| crystal | symmetry | theory | result |
|---|---|---|---|
| C9H13N5O5 | P2_1 | r²SCAN+rVV10 | mean Bader basin volume (C) 6.9 Å³; mean Bader basin volume (H) 4.6 Å³; mean Bader basin volume (O) 16.4 Å³; mean Bader basin volume (N) 13.6 Å³ |
| C7H11MnN5O7 | P-1 | r²SCAN+rVV10 | mean Bader basin volume (Mn) 10.3 Å³; mean Bader basin volume (C) 6.9 Å³; mean Bader basin volume (O) 17.4 Å³; mean Bader basin volume (N) 15.5 Å³; mean Bader basin volume (H) 2.9 Å³ |
| Sc2NiRh5B2 | P4/mbm | r²SCAN | mean Bader basin volume (Sc) 9.7 Å³; mean Bader basin volume (Ni) 11.6 Å³; mean Bader basin volume (Rh) 16.7 Å³; mean Bader basin volume (B) 7.4 Å³ |
| B3 C4 Lu4 | P-1 | r²SCAN | mean Bader basin volume (Lu) 12.8 Å³; mean Bader basin volume (B) 7.5 Å³; mean Bader basin volume (C) 16.0 Å³ |
| Co1 Mg2 | Fddd | r²SCAN | mean Bader basin volume (Mg) 7.9 Å³; mean Bader basin volume (Co) 35.5 Å³ |
| thorium oxyselenide (ThOSe) | P4/nmm | r²SCAN | mean Bader basin volume (Th) 18.5 Å³; mean Bader basin volume (O) 11.7 Å³; mean Bader basin volume (Se) 27.4 Å³ |
| TlSr2Nb3O10 | P4/mmm | r²SCAN | mean Bader basin volume (Tl) 31.6 Å³; mean Bader basin volume (Sr) 15.8 Å³; mean Bader basin volume (Nb) 9.2 Å³; mean Bader basin volume (O) 14.4 Å³ |
| Bi3 Rh6 Si1 Sr1 | P-6m2 | r²SCAN | mean Bader basin volume (Sr) 17.7 Å³; mean Bader basin volume (Rh) 18.1 Å³; mean Bader basin volume (Si) 10.0 Å³; mean Bader basin volume (Bi) 22.5 Å³ |
| Ac2 Bi4 La1 Th1 | P2/m | r²SCAN+rVV10 | mean Bader basin volume (La) 25.2 Å³; mean Bader basin volume (Ac) 29.1 Å³; mean Bader basin volume (Th) 27.2 Å³; mean Bader basin volume (Bi) 47.2 Å³ |
| Co3Ga4 | R-3m | r²SCAN | mean Bader basin volume (Co) 12.4 Å³; mean Bader basin volume (Ga) 13.2 Å³ |
| Ba1 Ca1 Ga4 | Imm2 | r²SCAN | mean Bader basin volume (Ba) 26.6 Å³; mean Bader basin volume (Ca) 15.6 Å³; mean Bader basin volume (Ga) 24.9 Å³ |
| Fe2 O24 P6 Ti3 V1 | P1 | r²SCAN+U | mean Bader basin volume (Fe) 11.2 Å³; mean Bader basin volume (Ti) 7.2 Å³; mean Bader basin volume (V) 7.8 Å³; mean Bader basin volume (P) 2.8 Å³; mean Bader basin volume (O) 15.3 Å³ |